DFT results

## In4Al2P5As (space group P3m1), -0.8% biaxial strain in the (0001) plane
GFN1-xTB (tight binding) results
V/N: 24.4 Å³/atom

## tetragonal CoSi$_2$TaZr (space group I$\bar{4}$m2)
r2SCAN results
net magnetic moment μ: 0.41 Bohr magnetons per atom

## hexagonal GeSe (space group P6$_3$/mmc), -1.2% equibiaxial strain in (10$\bar{1}$0)
MACE-MPA-0 (machine-learned potential) results
total energy per atom referenced to zero strain: 2.394 meV atom⁻¹
avg. in-plane stress (+ = tension): -1.391 GPa

## tetragonal S$_4$SiZr (space group I4$_1$/amd), pressure: 2 GPa
MS-B86bl results
calculated band-gap energy: 1.90 eV